compound, symmetry, system, theory, remark, surface energy γ [J/m^2]
tetragonal PtCuAl4(101) surface, P4/mmm, d_slab = 6.7 Å, GGA-PBE, -, 1.2
trigonal SnGe2SeTe2(11-20) surface, P3m1, d_slab = 4.2 Å, MACE-MPA-0 (machine-learned potential), -, 0.2
rhombohedral CuInPI(11-20) surface, R3m, d_slab = 14.5 Å, MACE-MPA-0 (machine-learned potential), -, 0.3
orthorhombic FeB4(010) surface, -, d_slab = 5.3 Å, GGA-PBE, doubtful: it includes the strain energy of another functional's geometry, 3.7